DFT results

[ωB97X-D3(BJ)] oxidative addition reaction Rh(CH2CHCH2)(CO) + GeH4 → RhH(CH2CHCH2)(GeH3)(CO) in the gas phase (remark: the bond is only partly broken in the product): Hirshfeld charge at the Rh center of the product = 0.18 e
[ωB97X-D3(BJ)] oxidative addition reaction RhH(PF3)3 + HCl → RhH2Cl(PF3)3 in the gas phase: Hirshfeld charge at the Rh center of the product = 0.09 e
[ωB97X-D3(BJ)] oxidative addition of SiH2Cl2 to Rh(hfac)(CO)2 in the gas phase, giving RhH(SiHCl2)(hfac)(CO)2, hfac: hexafluoroacetylacetonate: Hirshfeld charge at the Rh center of the product = 0.28 e
[ωB97X-D3(BJ)] the gas-phase oxidative addition Rh(C2H4)(acac) + H2S → RhH(C2H4)(acac)(SH), acac: acetylacetonate: Hirshfeld charge at the Rh center of the product = 0.40 e